Simulation summary

isotropic Eliashberg theory in r²SCAN predicts that La3YO in Pm-3m has a superconducting critical temperature T_c (isotropic Migdal–Eliashberg, r2SCAN, with any spin–orbit coupling correction) of 1.1 K.

r²SCAN, from the optical spectrum gives BiSc4Te3 in R-3m an intraband plasma energy ħω_p of 3.98 eV.

r²SCAN+rVV10 gives MgCd4S5 in I-4 a formation energy per atom of -0.96 eV per atom.

r2SCAN meta-GGA predicts that Hf3Ge2 in P4/mbm has a formation energy per atom of -0.76 eV per atom.

r2SCAN meta-GGA predicts that strontium aluminosilicate (SrAl2Si2O8) in C2/c has a G-modulus of 32 GPa and a Young's modulus of 85 GPa.

the Bethe-Salpeter equation (on r²SCAN's bands) predicts that Sc4Al4O11 in P1 has a Bethe-Salpeter binding energy E_b of the first singlet exciton of 0.648 eV, a singlet–triplet energy gap ΔE_ST of 559.0 meV, a lowest bright exciton oscillator strength for optimally polarised light of 1.4 per nm³, a total oscillator strength f_tot of the first bright exciton of 0.46 per nm³, an E(first non-dark singlet) − E(S_1) of 0.000 meV and an energy of the first bright exciton relative to the lowest singlet exciton of 0.000 meV.

r2SCAN meta-GGA gives AgMg2GaS4 in I-42m a calculated density of 3.33 g/cm^3, a ΔE vs. competing phases of 12 meV/atom and a cohesive energy of 3.76 eV per atom.

r2SCAN meta-GGA gives the (11-28) surface of Dy2NiAs2 in P63/mmc (no spin) a WF of 3.55 eV.

r²SCAN+rVV10 predicts that the (1 1 2) La2Sn3Bi3 surface in Pmmm has a WF of 3.84 eV.

r2SCAN meta-GGA predicts that ZrMoN2 in P63/mmc has a formation energy per atom of -1.02 eV per atom.

r2SCAN meta-GGA predicts that the (21-30) wurtzite boron monophosphide surface has an E_surf of 1.73 J/m2.

DFT (PBEsol) gives the (3 3 1) fcc copper surface an E_surf of 1.90 J/m2. Measurements on Cu (Fm-3m) find a mean surface energy of 1.725 J/m².

r2SCAN meta-GGA predicts that the (1 1 0) Mg2AsN3 surface in Cmc2_1 has an E_surf of 1.68 J/m2.

r2SCAN meta-GGA predicts that Ca3RhC4 in Immm has a net magnetization of 0.00 μB per atom.

HSE06 hybrid DFT gives Na2Al2O(BO3)2 in P-31c a formation energy per atom of -2.67 eV per atom.

r2SCAN meta-GGA predicts that Ca12MgAg5 in Immm has a formation energy per atom of -0.19 eV per atom.